Calculated properties

Q: What does PBEsol + spin-orbit coupling + Landauer transport give for B at the Σ3 (112)[1-10] symmetric tilt grain boundary in fcc Ir (interstitial, 1.38 solute atoms per nm²) (remark: the same calculation in r2SCAN missed its lab check on pure metals' clean boundaries; may not be converged)?
A: The change in specific resistance relative to the clean grain boundary is -0.028 fΩ m², the resistance–area product (RA) is 0.573 fΩ m², the ⟨R⟩, average electron reflection probability is 52.2 % and the ballistic Landauer conductance per unit area is 0.9096 ×10¹⁵ S/m².

Task: estimate the LAK + Landauer transport result for the Al-doped Σ13 (510)[001] symmetric tilt GB in fcc Cu (occupying Cu lattice sites, 3.07 solutes per nm²) (remark: the same calculation in r2SCAN missed its lab check on pure metals' clean boundaries; may not be converged).
Answer: change in specific resistance relative to the clean grain boundary 0.060 fΩ m², resistance–area product (RA) 0.176 fΩ m², ⟨R⟩, average electron reflection probability 16.5 % and ballistic Landauer conductance per unit area 0.9402 ×10¹⁵ S/m²

Q: What does PBEsol + Landauer transport give for Cl substituting for Al at the Σ3 (112)[1-10] symmetric tilt grain boundary in CsCl-type NiAl (2.49 solute atoms per nm²) (remark: the same calculation in r2SCAN missed its lab check on pure metals' clean boundaries; may not be converged)?
A: The change in specific resistance relative to the clean grain boundary is 0.302 fΩ m², the resistance–area product (RA) is 0.583 fΩ m², the ⟨R⟩, average electron reflection probability is 38.0 % and the ballistic Landauer conductance per unit area is 0.6516 ×10¹⁵ S/m².

Q: What does LAK + Landauer transport give for interstitial F at the Σ5 (210)[001] symmetric tilt grain boundary in CsCl-type RuAl (2.51 solute atoms per nm²) (remark: the same calculation in r2SCAN missed its lab check on pure metals' clean boundaries; the solute changed the boundary's structure; may not be converged)?
A: The change in specific resistance relative to the clean grain boundary is 0.23 fΩ m², the resistance–area product (RA) is 2.18 fΩ m², the ⟨R⟩, average electron reflection probability is 74.4 % and the ballistic Landauer conductance per unit area is 0.3409 ×10¹⁵ S/m².